Computed values

Compound	Space group	Case	Method	Remark	Result
WTiO4(010) slab	Cmmm, No. 65	d_slab = 13.7 Å	GGA-PBEsol	-	density of states within about 0.2 eV of the Fermi energy 0.628 states/eV per atom
Ni3Al4(001) slab	C2/m, No. 12	d_slab = 13.5 Å	RPBE	-	density of states within about 0.2 eV of the Fermi energy 0.530 states/eV per atom
CrAsSe4	P2/m	sheet, 2 layers	LDA	-	density of states within about 0.2 eV of the Fermi energy 0.510 states/eV per atom; spin polarization ratio near the Fermi energy 25.61 %; largest local spin magnetic moment μ_spin 2.212 μB
TaGa3	I4/mmm	(100) surface, 3.8 Å film	GGA-PBE	-	density of states within about 0.2 eV of the Fermi energy 0.775 states/eV per atom
V3CN2	P-3m1	(10-10) surface, 10.1 Å film	LDA	-	density of states within about 0.2 eV of the Fermi energy 0.753 states/eV per atom
rutile-type iridium oxide(100) slab	-	d_slab = 11.4 Å	LDA	-	density of states within about 0.2 eV of the Fermi energy 0.826 states/eV per atom
NbW2S6	Cm, No. 8	-	GGA-PBE	-	density of states within about 0.2 eV of the Fermi energy 0.327 states/eV per atom
FeB-type TiSi	Pnma	(100) surface, 9.6 Å film	GGA-PBEsol	-	density of states within about 0.2 eV of the Fermi energy 0.526 states/eV per atom
niobium monocarbide	P63/mmc, No. 194	-	GGA-PBE	-	density of states within about 0.2 eV of the Fermi energy 0.460 states/eV per atom; avg. Fermi velocity vF 5.073 10⁵ m/s
ZnAg3	P63/mmc	-	r²SCAN	-	density of states within about 0.2 eV of the Fermi energy 0.249 states/eV per atom
NbMo2S6	Cm, No. 8	2D sheet, N = 2 layers	PBE+D3(BJ)	-	density of states within about 0.2 eV of the Fermi energy 0.435 states/eV per atom
gamma-molybdenum monocarbide(11-20) slab	P-6m2, No. 187	d_slab = 10.2 Å	r²SCAN	-	density of states within about 0.2 eV of the Fermi energy 0.412 states/eV per atom
body-centered cubic tantalum(110) slab	-	d_slab = 20.9 Å	GGA-PBEsol	-	density of states within about 0.2 eV of the Fermi energy 1.302 states/eV per atom
TiGeSi(010) slab	Imm2, No. 44	d_slab = 5.2 Å	LDA	-	density of states within about 0.2 eV of the Fermi energy 0.788 states/eV per atom
niobium trialuminide	-	thin (100)-oriented layer, around 8 angstroms thick, outermost aluminum swapped out for tungsten	GGA-PBE	-	density of states within about 0.2 eV of the Fermi energy 0.770 states/eV per atom
ScSb	-	(001) film, about 12 Å thick, with Y for the outermost Sc	LDA (VWN)	-	density of states within about 0.2 eV of the Fermi energy 0.208 states/eV per atom
Pt5NiGe3Si(010) slab	Amm2, No. 38	d_slab = 6.9 Å	r²SCAN	-	density of states within about 0.2 eV of the Fermi energy 0.446 states/eV per atom
Mg2CeLa(110) slab	Fm-3m, No. 225	d_slab = 5.4 Å	LDA	-	density of states within about 0.2 eV of the Fermi energy 3.455 states/eV per atom; spin polarization ratio near the Fermi energy 52.23 %; largest local spin magnetic moment μ_spin 0.603 μB
Cu2SnBi(11-20) slab	P-6m2, No. 187	d_slab = 6.4 Å	optB88-vdW	doubtful	density of states within about 0.2 eV of the Fermi energy 0.521 states/eV per atom
anti-CdI2-type Ti2O	P-3m1	(10-10) surface, 5.2 Å film	GGA-PBE	-	density of states within about 0.2 eV of the Fermi energy 1.705 states/eV per atom
SnGe2	P-3m1	-	GGA-PBE	-	density of states within about 0.2 eV of the Fermi energy 0.155 states/eV per atom
ordered Hf0.5Ti0.5N	P4/mmm, No. 123	-	LDA	-	density of states within about 0.2 eV of the Fermi energy 0.402 states/eV per atom; avg. Fermi velocity vF 7.484 10⁵ m/s
TaNiAl2	I-4m2	(100) surface, 5.7 Å film	PW91	-	density of states within about 0.2 eV of the Fermi energy 0.731 states/eV per atom
PdNiGeSi	Pmn21	-	PBE+rVV10L	-	density of states within about 0.2 eV of the Fermi energy 0.261 states/eV per atom